DFT results

Formula & Symmetry & Functional & Volume [A^3/atom] \\
\hline
RbInF2Cl2 & P4/mmm, #123 & DFT (PBEsol) & 24.1 \\